compound; symmetry; case; experiment; method; remark; result
(100) In₂Co surface; Fddd; t_film = 5.2 Å; -; r²SCAN; -; "density of states within about 0.2 eV of the Fermi level 0.339 states/eV per atom; spin polarisation near the Fermi level 20.52 %; largest spin moment on one atom 1.711 μB"
(110) Cr₃Ca₂O₈ surface; C2/m; t_film = 10.2 Å; -; HSE; -; magnetic moment 0.46 μB/atom
(010) Sn₅MgTe₆ surface; C2/m; t_film = 19.8 Å; -; HISS; -; calculated smallest direct gap 0.760 eV
Sc3Pd2; R-3; W substituting for Sc (10-fold site), 1 in 18; -; HSE; -; substitution energy 2.94 eV
(100) perovskite RuYO₃ surface; -; t_film = 5.8 Å; -; PET-OMat-S (machine-learned potential); -; surface energy 1.39 J/m2
CrW₈; I4/mmm; neutral antisite Cr on the W sublattice (14-fold site), 27-atom cell, W-rich growth conditions; -; BEEF-vdW; doubtful: it includes the strain energy of another functional's geometry; formation energy -0.13 eV
SnGa₂ZnN₄; I-4; neutral antisite Zn on the Sn sublattice, pure-element reservoirs, 40-atom supercell; -; DFT-LDA; doubtful: it includes the strain energy of another functional's geometry; formation energy 2.65 eV
NbCo3C4; Pm-3m; -; -; r²SCAN; -; bulk modulus 294 GPa
(010) Ga₃V₄Ta surface; Immm; t_film = 10.3 Å; -; PET-OMat-S (machine-learned potential); -; surface energy 2.21 J/m2
ZrCu₂SSeTe; P-1; -; -; r²SCAN; -; "lattice constant a 3.954 Å; lattice constant b 7.255 Å; lattice constant c 9.932 Å"
(11-20) Pd₆Ca₈Sr surface; R-3; t_film = 8.6 Å; -; SCAN+rVV10; doubtful: it includes the strain energy of another functional's geometry; surface energy 0.85 J/m2
Ba₂HgAsBi; Cmc2₁; -; -; r²SCAN; -; "shear modulus (Hill average) 17.42 GPa; Young's modulus (Hill average) 44.57 GPa; Poisson's ratio (Hill average) 0.279; longitudinal speed of sound in a polycrystal 2.856 km/s; transverse speed of sound in a polycrystal 1.580 km/s; elastic Debye temperature 158.5 K"
(010) ZnHgS₂ surface; Cm; t_film = 5.9 Å; -; HISS; -; electron affinity 3.86 eV
Ti₄C₂AsSe; P-6m2; neutral Ti interstitial, 32 atoms/cell; -; r²SCAN; -; largest shift of a host atom 1.821 Å
SnNi₂Sb; Pmmn; -; -; DFT-LDA; -; calculated band gap 0.00 eV
WNb; Cmmm; -; -; r²SCAN; -; volume 16.8 Å³/atom
(001) Mo₆WNb₂ surface; C2/m; t_film = 9.8 Å; -; r2SCAN+SOC; -; density of states within about 0.2 eV of the Fermi level 0.789 states/eV per atom
Cu₇Nb₆; R-3m; -; -; PET-MAD-S 1.6 (machine-learned potential); -; lowest optical phonon at the zone centre (negative if imaginary) 83.75 cm⁻¹
Li₂K₄AsSb; Amm2; -; -; GGA-PBEsol; -; formation energy -0.46 eV/atom
V₂O₅; P-1; As at the vanadium position (5-fold site), 1-in-8 replacement; -; GGA-PBEsol; doubtful: it includes the strain energy of another functional's geometry; substitution energy 5.60 eV
AlTi₃; I4/mmm; -; AlTi3 (P63/mmc): band gap = 0 eV (metallic, no gap); HSE; -; calculated band gap 0.00 eV
(110) AlIrRuTi surface; F-43m; t_film = 6.4 Å; -; r²SCAN; -; work function 4.67 eV
Fe₄RuV₅; P4/mmm; -; -; BLYP; -; magnetic moment 0.36 μB/atom
AlSnS2; R-3m; (11-20) surface, 6.9 Å film; -; r²SCAN; -; surface energy 0.32 J/m2